Computed values

With r²SCAN, we obtain for Br₃F₄IRb₄ [No. 38] a heat of formation of -2.02 eV/atom.

Calculations on HfZrTiS2Se4 [Cm] with r²SCAN+D3(BJ) yield a heat of formation of -1.57 eV/atom.

With r²SCAN, we obtain for B₃CHf₂Zr₄ [No. 5] a heat of formation of -0.55 eV/atom.

Calculations on RbSi (rubidium silicide) [No. 156] with vdW-DF-cx yield a heat of formation of 0.01 eV/atom.